SiHBr3(a) → SiHBr2(a) + Br(a) on the Si-terminated (112) face of the tetragonal polymorph of WSi2 | rev-vdW-DF2 (remark: not checked against measurements) | reaction energy (each species adsorbed separately) -1.50 eV
aluminum nitride (AlN), nitrogen vacancy defect complexed with hydrogen in an interstitial position (Vac_N–H_i), charge +1, spin 1/2, about C1 symmetry, nucleus: Al with 1 H at 1.79 Å and 3 N at 1.84 to 1.85 Å, 3.43 Å from the atom with the most spin | PBEsol on HSE06 geometries (remark: this charge is never the stable one) | quadrupole coupling eQVzz/h of ²⁷Al 18.4 MHz | net spin on the atom (in its Voronoi cell) 0.019 electrons
the reaction Rh(acac)* + H* → Rh* + Hacac* on Rh(211), Hacac: acetylacetone (enol), acac: acetylacetonate | optB88-vdW//rev-vdW-DF2 (remark: this method puts whole depositions too far uphill) | reaction energy (each species adsorbed separately) 0.28 eV
polar o-phase (Pca21) HfO2 (010) film with 4 layers of metal ions and vacuum on both sides, polarization axis c, lattice free to relax in plane, areas based on the as-cleaved geometry, adsorbate-free | one-shot HSE06 on r²SCAN+rVV10 orbitals and geometries (remark: not checked against measurements; the k-mesh can miss a band edge) | electron affinity (from the bulk band edge, mean of both faces) 2.47 eV
rutile-phase TiO2 with 1 substitutional Ge on the Ti sublattice per 16-formula-unit supercell, stress-free, space group Fmmm | LDA (remark: not checked against measurements) | calculated band gap 1.75 eV
barium-doped tetragonal Hf0.5Zr0.5O2 (space group P42/nmc) with Ba on 3.12% of its cation sites and compensating vacancies on 1.56% of its O sites, on a (111) polar-phase template at -3% epitaxial strain, in its own energetically favored orientation, one Zr16Hf15BaO63 quasirandom configuration | LDA (remark: not checked against measurements; the tetragonal cell is distorted, and is tetragonal only on average) | shortest edge of the pseudocubic cell 5.095 Å | middle edge of the pseudocubic cell 5.107 Å | longest edge of the pseudocubic cell 5.182 Å
Ge, titanium in an interstitial position (Ti_i), under the most favourable growth conditions for the dopant, Δμ_Ti = -1.34 eV relative to the elemental phase | r²SCAN with HSE06 band edges (remark: an unsure finite-size correction; a lower state may be missing; the defect may not keep this charge in a larger cell; not checked against measurements) | formation energy with Fermi level at valence band top (charge +3) 3.00 eV
reaction Ni(CH3NC(CH3)NCH2)(Me-amd)* → Ni(Me-amd)* + CH3NC(CH3)NCH2* on Ni-terminated δ-Ni2Si(100) (axes b < a < c), Me-amd: N,N'-dimethylacetamidinate | rev-vdW-DF2 (remark: this method puts whole depositions too far uphill) | reaction energy (each species adsorbed separately) -0.28 eV